DFT results

Compound, Symmetry, Theory, Formation energy [eV per atom]
Bi₂Si₃O₉, "P6₃/m, hexagonal", SevenNet-0+D3(BJ) (machine-learned potential), -2.4